DFT results

CCSD(T)//ωB97X-D3(BJ) gives the gas-phase dissociation TeH(OMe) → TeH + OCH3 (remark: not checked against measurements) a BDE at 0 K of 2.07 eV.

CCSD(T)//ωB97X-D3(BJ) gives the reaction Al(OH)(g) → Al(g) + OH(g) (remark: not checked against measurements) a BDE at 0 K of 5.62 eV.

B2GP-PLYP-D3(BJ)//ωB97X-D3(BJ) gives the gas-phase dissociation Si(iPr)F3 → SiF3 + iPr (remark: not checked against measurements) a BDE at 0 K of 3.93 eV.

r2SCAN-D4//ωB97X-D3(BJ) predicts that the reaction MnO₂F(g) → MnOF(g) + O(g) (remark: not checked against measurements; a ground state's spin is unsure) has a BDE at 0 K of 4.72 eV.

PBE0-D3(BJ)//ωB97X-D3(BJ) predicts that the gas-phase dissociation GaMe(NCO) → Ga(NCO) + CH3 (remark: not checked against measurements) has a BDE at 0 K of 0.97 eV.

r2SCAN-D4//ωB97X-D3(BJ) predicts that cleavage of the SiH–NiPr₂ bond in gas-phase SiH(NiPr₂) (remark: not checked against measurements) has a BDE at 0 K of 3.80 eV.

CCSD(T)//ωB97X-D3(BJ) gives the reaction GeCl(NH₂)₃(g) → Ge(NH₂)₃(g) + Cl(g) (remark: not checked against measurements) a BDE at 0 K of 4.30 eV.

PBE0-D3(BJ)//ωB97X-D3(BJ) gives the gas-phase dissociation MoCl2Br → MoCl2 + Br (remark: not checked against measurements) a BDE at 0 K of 3.35 eV.

ωB97M-V//ωB97X-D3(BJ) gives the gas-phase dissociation AlMe(OMe) → Al(OMe) + CH3 (remark: not checked against measurements) a BDE at 0 K of 1.24 eV.

r2SCAN-D4//ωB97X-D3(BJ) gives the gas-phase dissociation ZrOCl → ZrO + Cl (remark: not checked against measurements; a ground state's spin is unsure) a BDE at 0 K of 4.96 eV.

PBE0-D3(BJ)//ωB97X-D3(BJ) predicts that the gas-phase atomization of SBr to S + Br (remark: not checked against measurements) has a BDE at 0 K of 2.64 eV.

r2SCAN-D4//ωB97X-D3(BJ) gives the gas-phase dissociation PhNHMe → C7H8N (SMILES C[N]c1ccccc1) + H (parent molecule: N-methylaniline) (remark: not checked against measurements) a BDE at 0 K of 3.56 eV.

CCSD(T)//ωB97X-D3(BJ) predicts that the reaction HNO(g) → NO(g) + H(g) (remark: not checked against measurements) has a BDE at 0 K of 2.00 eV.

CCSD(T)//ωB97X-D3(BJ) gives the gas-phase dissociation CH2=CHCN → CH2CCN + H (parent molecule: acrylonitrile) (remark: not checked against measurements) a BDE at 0 K of 4.53 eV.

B2GP-PLYP-D3(BJ)//ωB97X-D3(BJ) gives the gas-phase dissociation InCl2I → InClI + Cl (remark: not checked against measurements) a BDE at 0 K of 3.55 eV.

r2SCAN-D4//ωB97X-D3(BJ) predicts that the reaction GeOCl(g) → GeCl(g) + O(g) (remark: not checked against measurements) has a BDE at 0 K of 4.29 eV.

ωB97M-V//ωB97X-D3(BJ) gives the reaction BiOF(g) → BiF(g) + O(g) (remark: not checked against measurements) a BDE at 0 K of 3.46 eV.

B2GP-PLYP-D3(BJ)//ωB97X-D3(BJ) gives the gas-phase dissociation AlMe3(NCMe) → AlMe2(NCMe) + CH3 (NCMe: acetonitrile) (remark: not checked against measurements) a BDE at 0 K of 3.14 eV.

B2GP-PLYP-D3(BJ)//ωB97X-D3(BJ) gives the gas-phase dissociation SiCl3(NEt2) → SiCl3 + NEt2 (remark: not checked against measurements) a BDE at 0 K of 4.17 eV.

ωB97M-V//ωB97X-D3(BJ) predicts that the gas-phase dissociation SiCl(NHMe) → SiCl + NHMe (remark: not checked against measurements) has a BDE at 0 K of 4.34 eV.

PBE0-D3(BJ)//ωB97X-D3(BJ) predicts that the gas-phase dissociation BF(NH3) → BF + NH3 (remark: not checked against measurements) has a BDE at 0 K of 0.08 eV.

B2GP-PLYP-D3(BJ)//ωB97X-D3(BJ) predicts that the reaction CuF(NH₂)(g) → Cu(NH₂)(g) + F(g) (remark: not checked against measurements; the double hybrid and the other functionals disagree) has a BDE at 0 K of 3.41 eV.

ωB97M-V//ωB97X-D3(BJ) gives the gas-phase dissociation ZnEt → Zn + C2H5 (remark: not checked against measurements) a BDE at 0 K of 0.41 eV.

B2GP-PLYP-D3(BJ)//ωB97X-D3(BJ) predicts that the gas-phase dissociation AlH2(NH2) → AlH2 + NH2 (remark: not checked against measurements) has a BDE at 0 K of 4.63 eV.